DFT results

crystal & space group & system & functional & remark & result \\
\hline
ZrTi3Se12 & Cm & -0.5% uniaxial strain along [100] & GFN1-xTB (tight binding) & - & density of electronic states g(E) within roughly 0.4 eV on either side of the Fermi level 0.635 states/eV per atom \\
PdAg2Cu3Sn6 & P3m1 & ε_[0001] = +1%, uniaxial & vdW-DF-cx & - & density of electronic states g(E) within roughly 0.4 eV on either side of the Fermi level 0.366 states/eV per atom \\
TiW & I41/amd & - & DFT (PBEsol) & - & density of electronic states g(E) within roughly 0.4 eV on either side of the Fermi level 1.405 states/eV per atom \\
FePdCu2 & I-4m2 & spins 120° spiral & HSE06 hybrid DFT & - & density of electronic states g(E) within roughly 0.4 eV on either side of the Fermi level 0.275 states/eV per atom; largest atomic spin magnetic moment 3.468 μ_B; energy relative to the FM-initialized state 110.4 meV per Fe atom \\
RuWMoO8 & Cm & - & DFT-LDA & - & density of electronic states g(E) within roughly 0.4 eV on either side of the Fermi level 0.251 states/eV per atom \\
W5Ge3 & I4/mcm & -3% biaxial (001) strain at constant perpendicular cell length & r2SCAN meta-GGA & - & density of electronic states g(E) within roughly 0.4 eV on either side of the Fermi level 0.562 states/eV per atom; E_strained − E_unstrained 59.75 meV per atom; average in-plane normal stress (+ tensile, − compressive) -22.41 GPa \\
Sc8AsP5Se2 & Immm & - & HSE06 hybrid DFT & - & density of electronic states g(E) within roughly 0.4 eV on either side of the Fermi level 0.206 states/eV per atom \\
HfNb3O8 & R-3m & -2% isotropic strain within the (0001) plane & MS-B86bl & - & density of electronic states g(E) within roughly 0.4 eV on either side of the Fermi level 0.906 states/eV per atom \\
KLa2MnO5 & Immm & uud spin arrangement & HSE06 hybrid DFT & doubtful: the run may have ended in a false, metastable or unconverged electronic or spin state & density of electronic states g(E) within roughly 0.4 eV on either side of the Fermi level 0.107 states/eV per atom; spin polarization ratio near the Fermi energy 99.47 %; largest atomic spin magnetic moment 3.469 μ_B; relative total energy (ferromagnetic start = 0) 135.5 meV per Mn atom \\
VSn3S4Te4 & P3m1 & - & rVV10 & - & density of electronic states g(E) within roughly 0.4 eV on either side of the Fermi level 0.540 states/eV per atom; spin polarization ratio near the Fermi energy 28.52 %; largest atomic spin magnetic moment 1.400 μ_B \\
Ba2CoPtN & P4/mmm & - & DFT (PBEsol) & - & density of electronic states g(E) within roughly 0.4 eV on either side of the Fermi level 0.443 states/eV per atom; largest atomic spin magnetic moment 0.799 μ_B \\
PtNi3Cu2 & P-3m1 & - & r2SCAN+rVV10 & - & density of electronic states g(E) within roughly 0.4 eV on either side of the Fermi level 0.918 states/eV per atom; spin polarization ratio near the Fermi energy -60.50 %; largest atomic spin magnetic moment 0.730 μ_B \\
Ni2Pd2GeSi & P4/mmm & - & r2SCAN meta-GGA & - & density of electronic states g(E) within roughly 0.4 eV on either side of the Fermi level 0.450 states/eV per atom \\
Zn5Ir6Al & Immm & -2% uniaxial strain along [100] & r2SCAN+D3(BJ)-ATM & - & density of electronic states g(E) within roughly 0.4 eV on either side of the Fermi level 0.647 states/eV per atom; E_strained − E_unstrained 4.910 meV per atom; σ_uniaxial (tensile > 0) -5.785 GPa \\
Sc2Pd4ZnIn & C2 & - & r2SCAN meta-GGA & - & density of electronic states g(E) within roughly 0.4 eV on either side of the Fermi level 0.518 states/eV per atom; ΔE relative to the R-3m configuration -1.549 meV per atom \\
Hf5Zr3Pt2Cu2 & Cm & at 3 GPa & r2SCAN meta-GGA & - & density of electronic states g(E) within roughly 0.4 eV on either side of the Fermi level 0.622 states/eV per atom \\
Ir3Ge7-type Mo3Sb7 & - & ε_[001] = -2%, uniaxial & r2SCAN meta-GGA & - & density of electronic states g(E) within roughly 0.4 eV on either side of the Fermi level 0.792 states/eV per atom; E_strained − E_unstrained 3.798 meV per atom; σ_uniaxial (tensile > 0) -2.662 GPa \\
RuBiO3 & Pm-3m & - & LAK & - & density of electronic states g(E) within roughly 0.4 eV on either side of the Fermi level 0.791 states/eV per atom \\
Y7In2Se3 & C2/m & -1.5% biaxial strain in the (001) plane & DFT (PBEsol) & doubtful: the average over energy may be far from the value at the Fermi level itself, and can even change the other way & density of electronic states g(E) within roughly 0.4 eV on either side of the Fermi level 0.864 states/eV per atom \\
FeO2Cl & C2/m & - & DFT (PBEsol) & - & density of electronic states g(E) within roughly 0.4 eV on either side of the Fermi level 0.625 states/eV per atom; spin polarization ratio near the Fermi energy -13.56 %; largest atomic spin magnetic moment 3.316 μ_B \\
α-Nb2C & Pnma & - & GAM & - & density of electronic states g(E) within roughly 0.4 eV on either side of the Fermi level 0.411 states/eV per atom \\
Sc3Pd2Cu & P-3m1 & in the unit cell of Sc3Au2Cu & r2SCAN meta-GGA & - & density of electronic states g(E) within roughly 0.4 eV on either side of the Fermi level 0.692 states/eV per atom; Hill shear modulus 32.90 GPa; Young's modulus (Voigt–Reuss–Hill average) 87.59 GPa; elastic modulus C11 132.0 GPa; elastic modulus C12 65.33 GPa; elastic modulus C13 62.84 GPa \\
ZrTa2Fe3 & P4/mmm & opposite spins on successive (100) layers & r2SCAN+SOC & - & density of electronic states g(E) within roughly 0.4 eV on either side of the Fermi level 0.692 states/eV per atom; largest atomic spin magnetic moment 1.484 μ_B; maximum absolute site-resolved orbital moment m_orb 0.035 μ_B \\
GeSc2S4 & Fmmm & - & r2SCAN meta-GGA & - & density of electronic states g(E) within roughly 0.4 eV on either side of the Fermi level 0.204 states/eV per atom; ΔE relative to the I-4m2 configuration 53.88 meV per atom \\
TcPdO4 & P21/c & +3% biaxial strain in the (001) plane & DFT-LDA & - & density of electronic states g(E) within roughly 0.4 eV on either side of the Fermi level 0.575 states/eV per atom \\
Zr5O8 & R-3m & - & vdW-DF3-opt2 & - & density of electronic states g(E) within roughly 0.4 eV on either side of the Fermi level 0.236 states/eV per atom \\
Y5O7 & C2/m & +4.5% uniaxial deformation along [010], cell otherwise fixed & r2SCAN meta-GGA & - & density of electronic states g(E) within roughly 0.4 eV on either side of the Fermi level 0.168 states/eV per atom; E_strained − E_unstrained 23.07 meV per atom; σ_uniaxial (tensile > 0) 11.45 GPa \\
YScAl4 & Pmma & - & SCAN & - & density of electronic states g(E) within roughly 0.4 eV on either side of the Fermi level 0.518 states/eV per atom \\
CrRuIrGa & R3m & - & r2SCAN meta-GGA & doubtful: the average over energy may be far from the value at the Fermi level itself, and can even change the other way & density of electronic states g(E) within roughly 0.4 eV on either side of the Fermi level 0.277 states/eV per atom \\
TiMoTaC3 & C2 & - & r2SCAN meta-GGA & - & density of electronic states g(E) within roughly 0.4 eV on either side of the Fermi level 0.378 states/eV per atom \\
ScMn2Ga5 & I4/mmm & spins ferromagnetic & r2SCAN meta-GGA & - & density of electronic states g(E) within roughly 0.4 eV on either side of the Fermi level 0.396 states/eV per atom; spin polarization ratio near the Fermi energy -14.18 %; largest atomic spin magnetic moment 3.049 μ_B \\
Ag4S3 & I4_1/amd & - & DFT (PBEsol) & - & density of electronic states g(E) within roughly 0.4 eV on either side of the Fermi level 0.387 states/eV per atom \\